Computed values

Calculations on strontium rhodium boride (Sr₂Rh₅B₂) (R3̄m) with r2SCAN yield a 400–700 nm absorption cross section per volume of a sphere in water in the small-particle limit of 22 μm²/μm³ and a 700–1350 nm absorption cross section per volume of a sphere in water in the small-particle limit of 5.7 μm²/μm³.
Calculations on intermetallic Y₆Ru₂Cu (Immm) with r2SCAN yield a 400–700 nm absorption cross section per volume of a sphere in water in the small-particle limit of 16 μm²/μm³ and a 700–1350 nm absorption cross section per volume of a sphere in water in the small-particle limit of 5.0 μm²/μm³.
With r2SCAN, we obtain for lanthanum rhodium copper silicide (LaRhCuSi₂) (I4̄m2) a 400–700 nm absorption cross section per volume of a sphere in water in the small-particle limit of 21 μm²/μm³ and a 700–1350 nm absorption cross section per volume of a sphere in water in the small-particle limit of 7.6 μm²/μm³.
With r2SCAN, we obtain for intermetallic BaIn₂Sn₂ (I4/mmm) a 400–700 nm absorption cross section per volume of a sphere in water in the small-particle limit of 12 μm²/μm³ and a 700–1350 nm absorption cross section per volume of a sphere in water in the small-particle limit of 5.3 μm²/μm³.
Calculations on intermetallic MgPd₄ (I4/m) with r2SCAN yield a 400–700 nm absorption cross section per volume of a sphere in water in the small-particle limit of 18 μm²/μm³ and a 700–1350 nm absorption cross section per volume of a sphere in water in the small-particle limit of 3.9 μm²/μm³.
Calculations on tantalum vanadium tungsten silicide (TaV₂W₂Si₁₀) (I4/mmm) with r2SCAN yield a 400–700 nm absorption cross section per volume of a sphere in water in the small-particle limit of 6.5 μm²/μm³ and a 700–1350 nm absorption cross section per volume of a sphere in water in the small-particle limit of 6.1 μm²/μm³.
With r2SCAN+rVV10, we obtain for palladium rhodium telluride (PdRh₂Te₆) (P3̄1m) a 400–700 nm absorption cross section per volume of a sphere in water in the small-particle limit of 15 μm²/μm³ and a 700–1350 nm absorption cross section per volume of a sphere in water in the small-particle limit of 5.1 μm²/μm³.
With r2SCAN+rVV10, we obtain for intermetallic RhAuBi₄ (C2/c) a 400–700 nm absorption cross section per volume of a sphere in water in the small-particle limit of 11 μm²/μm³ and a 700–1350 nm absorption cross section per volume of a sphere in water in the small-particle limit of 4.2 μm²/μm³.
Calculations on intermetallic TiZn₁₅ (P6̄m2) with r2SCAN yield a 400–700 nm absorption cross section per volume of a sphere in water in the small-particle limit of 7.8 μm²/μm³ and a 700–1350 nm absorption cross section per volume of a sphere in water in the small-particle limit of 2.1 μm²/μm³.
Calculations on intermetallic CaCu₅In₂ (Immm) with r2SCAN yield a 400–700 nm absorption cross section per volume of a sphere in water in the small-particle limit of 25 μm²/μm³ and a 700–1350 nm absorption cross section per volume of a sphere in water in the small-particle limit of 2.4 μm²/μm³.
Calculations on magnesium copper silicide (Mg₆Cu₁₆Si₇) (Fm3̄m) with r2SCAN yield a 400–700 nm absorption cross section per volume of a sphere in water in the small-particle limit of 13 μm²/μm³ and a 700–1350 nm absorption cross section per volume of a sphere in water in the small-particle limit of 5.6 μm²/μm³.
With r2SCAN, we obtain for palladium copper sulfide (Pd₈Cu₂S) (Immm) a 400–700 nm absorption cross section per volume of a sphere in water in the small-particle limit of 18 μm²/μm³ and a 700–1350 nm absorption cross section per volume of a sphere in water in the small-particle limit of 4.5 μm²/μm³.